{"compound": "CaFeF5", "space_group": "P21/c", "method": "r2SCAN+U (on a learned potential's structures, which DFT didn't relax again where its forces were small, with any size correction from that potential's own relaxations)", "migration energy for vacancy-mediated F diffusion along the most favorable pathway [eV]": 0.749}